Calculated properties

Crystal	Space group	Theory	Result
Ca2Fe7O11	C2/m	r2SCAN+U	theoretical band gap 0.4 eV
Lu2CuSi3	Fmmm	DFT (PBE)	ρ_calc 7.77 g/cc; cohesive energy of the solid 4.90 eV per atom; DOS at the Fermi level 0.26 per eV per atom
Na2(N3)I	P21/c	DFT (r2SCAN)	volume per atom 21 Å3/atom
K2ThO3	C2/c	DFT (PBE)	magnetization M 0.0 μB/atom